## ScFeCo2C in P4/mmm
r2SCAN results
net magnetization: 0.00 μB per atom

## NaIn2MoF8 in C2/m
r²SCAN+U results
net magnetization: 0.25 μB per atom

## Rb2NpI4Br2 in C2/m
r²SCAN+rVV10 results
net magnetization: 0.33 μB per atom

## Y2FeC4 in Ibam
r2SCAN results
net magnetization: 0.00 μB per atom

## Ca3Fe4Mo6O24 in P-1
r²SCAN+U results
net magnetization: 0.38 μB per atom

## Tl3NpI2Br6 in C2/m
r²SCAN+U results
net magnetization: 0.00 μB per atom

## LaAg2O4 in I4_1/a
r2SCAN results
net magnetization: 0.00 μB per atom

## Ta4CrFe3 in P4/mmm
r2SCAN results
net magnetization: 0.27 μB per atom

## LuMn6Ge6 in P6/mmm
r2SCAN results
net magnetization: 0.00 μB per atom

## RhPt3 in I4/mmm
r2SCAN results
net magnetization: 0.51 μB per atom

## CoIrCuSi in F-43m
r2SCAN results
net magnetization: 0.00 μB per atom

## Cs4Pa3Ge4O17 in C2/m
r2SCAN results
net magnetization: 0.04 μB per atom

## Sr2LaAg in P4mm
r2SCAN results
net magnetization: 0.17 μB per atom

## Zr4Fe4Ge7 in I4/mmm
r2SCAN results
net magnetization: 0.00 μB per atom

## MnPdCu14 in Amm2
r2SCAN results
net magnetization: 0.00 μB per atom

## LiCo(CO3)(PO4) in P2_1
r²SCAN+U results
net magnetization: 0.00 μB per atom